First-principles data

* amorphous InGaZnO_x (In/Ga/Zn molar ratio 1/3/6), O vacancy holding one H (charge 0; as H on metal; the missing O was bonded to 1 In, 1 Ga and 1 Zn; nearest metals Ga at 2.1 Å, Zn at 2.2 Å, In at 2.2 Å, Zn at 3.3 Å and Zn at 3.5 Å): HSE06 on r²SCAN geometries (remark: not checked against measurements; a learned potential made the glass; it may ionize in a larger cell; this form is never the stable one in HSE06) In, Ga and H hyperfine-induced ESR width (SD of the full spectrum about its centre) 158.1 mT, standard deviation of the full EPR spectrum due to In, Ga and H hyperfine splittings excluding the largest-contributing nucleus 19.9 mT, participation ratio (PR) of the spin density as a fraction of a roughly 150-atom cell 0.020
* amorphous InGaZnO_x (In/Ga/Zn molar ratio 10/1/1), O vacancy holding one H (charge 0; as H on metal; the missing O was bonded to 2 In and 1 Ga; nearest metals In at 2.1 Å, Ga at 2.2 Å, In at 2.4 Å, Zn at 3.8 Å and In at 3.9 Å): HSE06 on r²SCAN geometries (remark: not checked against measurements; a learned potential made the glass; it may ionize in a larger cell; this form is never the stable one in HSE06) In, Ga and H hyperfine-induced ESR width (SD of the full spectrum about its centre) 545.5 mT, standard deviation of the full EPR spectrum due to In, Ga and H hyperfine splittings excluding the largest-contributing nucleus 24.6 mT, participation ratio (PR) of the spin density as a fraction of a roughly 180-atom cell 0.029
* amorphous Ga-Zn-O with Ga:Zn = 5:1, O vacancy holding one H (charge 0; as H on metal; the missing O was bonded to 3 Ga and 1 Zn; nearest metals Ga at 1.6 Å, Ga at 1.9 Å, Ga at 2.0 Å, Zn at 2.6 Å and Ga at 3.5 Å): LAK on r²SCAN geometries (remark: not checked against measurements; a learned potential made the glass; this form is never the stable one in HSE06) In, Ga and H hyperfine-induced ESR width (SD of the full spectrum about its centre) 88.1 mT, standard deviation of the full EPR spectrum due to In, Ga and H hyperfine splittings excluding the largest-contributing nucleus 23.1 mT, participation ratio (PR) of the spin density as a fraction of a roughly 170-atom cell 0.038